Simulation summary

Compound & Space group & Case & Theory & Calculated band gap [eV] \\
\hline
anti-Ruddlesden–Popper Ca4As2O & I4/mmm & - & HSE06 hybrid DFT & 1.98 \\
TaWMo2S8 & Cm & -3.6% biaxial strain in the (100) plane & DFT-LDA & 0.00 \\